First-principles data

formula & symmetry & case & method & remark & result & observed \\
\hline
LaNi$_4$Ge & Cmmm & - & PET-OMat-S (machine-learned potential) & - & largest normal-mode wavenumber at the simulation cell's Brillouin-zone center 279.2 cm-1 & - \\
Pb$_2$ZnO$_2$BrCl & Cm & - & vdW-DF3-opt2 & - & m$_e$* 0.45 m₀ & - \\
MgIn$_3$ & Pm$\bar{3}$m & - & SCAN & - & average volume per atom 23.7 A^3/atom & - \\
TiIrSi & Pnma & - & GGA-PBEsol & - & electronic density of states near the Fermi level (within about 0.4 eV) 0.641 states/eV per atom; G$_H$ 110.7 GPa; Hill-averaged Young's modulus 285.6 GPa; Poisson's ratio (Hill) 0.290; longitudinal sound velocity v$_l$ (polycrystalline) 6.006 km/s; transverse sound velocity v$_t$ of the polycrystalline aggregate 3.265 km/s & - \\
ilmenite-type ZnSiO$_3$ & R$\bar{3}$ & pressurized to 2.5 GPa & HSE06+BSE & - & refractive index at 589 nm including excitonic effects 1.909 & ZnSiO3 (amorphous) at ambient pressure: refractive index = 1.65 (at 589 nm) \\
Na$_2$HOCl & P2$_1$/m & - & DFT-LDA & doubtful & hole eff. mass (directional harmonic avg.) 1.701 m₀ & - \\
AgCuSc$_2$S$_4$ & I$\bar{4}$2m & - & GGA-PBEsol & - & m$_e$* 1.34 m₀ & - \\
V$_4$MoAl & P4/mmm & - & HISS & - & lowest optical-branch frequency at the BZ center (negative for an imaginary mode) 42.71 cm-1 & - \\
FeN & I4/mmm & - & GGA-PBEsol & - & a 2.840 Å; lattice constant c 4.006 Å; ρ 7.180 g/cm³; average nearest-neighbor distance 2.003 Å & - \\
Mg$_2$AlSi & Amm2 & - & DFT-LDA & - & average volume per atom 19.3 A^3/atom & - \\
CdHgTeSe & Cm & - & r²SCAN & - & formation energy per atom -0.44 eV atom⁻¹ & - \\
In7PAs6 & R3m & +2% uniaxial strain along [11-20], other dimensions held & GGA-PBEsol & without LO-TO splitting & highest optical phonon frequency at Γ 303 cm-1 & - \\
ScSn & Cmcm & - & GGA-PBEsol & - & intrinsic resistivity at 300 K 25.2 micro-ohm cm & - \\
NiZnAs & P4/nmm & - & GGA-PBEsol & - & bulk modulus B 119 GPa & - \\
InAl$_3$N$_3$As & Pm & pressurized to 8 GPa & GGA-PBEsol & without LO-TO splitting & highest optical phonon frequency at Γ 746 cm-1 & - \\
CuGaC$_4$PN$_3$ & R3m & - & r2SCAN+D3(BJ)-ATM & - & average volume per atom 21.4 A^3/atom & - \\